With r2SCAN molecular dynamics, we obtain for the recoil ejection of HfCl from the surface of rearranged form of bare monoclinic HfO2(001), then modified (added HCl: 5.7 per nm²) (collective outward surface-normal kick of HfCl, 5 Hf-O and 1 Hf-Cl substrate bonds, Hf 2.21 Å below the highest atom, 1.06 nm² cell, 0 K) (remark: not checked against measurements; may be off, as the trajectory didn't conserve energy well; it passes close to another atom; the threshold for a recoil of one of its atoms alone could be quite different) a recoil energy threshold for removal of Hf as HfCl2(OH)2 of 15.0 eV.